DFT results

[DFT-PBE] L12 TaCo3 (space group Pm-3m), Nb substituting for Ta, 1 in 8 (remark: doubtful: it includes the strain energy of another functional's geometry): substitution energy = 0.24 eV
[DFT-r2SCAN] VCoB2 (space group I-4m2, #119), (1 0 0) face, 4.4 Å thick film: mean density of states in a window of roughly ±0.2 eV centred on EF = 0.779 states/eV per atom
[DFT-PBEsol] Na3LiS4 (space group P-6m2, #187), (11-20) face, 4.3 Å thick film: valence band maximum below the vacuum level = 3.88 eV
[HSE06@PBE] Pb2SO, sheet: E_vac − E_CBM = 2.77 eV
[DFT-PBEsol] Ca2Cu (space group Pnma, #62), (0 1 0) face, 6.2 Å thick film: surface energy σ = 0.70 J m⁻²
[revPBE] GaAl3N4 (space group P3m1, #156), (11-20) face, 7.8 Å thick film (remark: doubtful: it includes the strain energy of another functional's geometry): surface energy σ = 2.15 J m⁻²
[PBE+D3(BJ)] TiSnS4 (space group C2/m, #12): cell volume per atom = 20.5 Å³/atom
[DFT-PBE] bismuth antimonide (space group R3m, #160), (11-20) face, 13.3 Å thick film (remark: doubtful: it includes the strain energy of another functional's geometry): surface energy σ = 0.29 J m⁻²